DFT results

- LiSi (I41/a): r2SCAN real relative permittivity (n² − k²) at 633 nm 20, optical dielectric constant (imaginary part, 633 nm) 23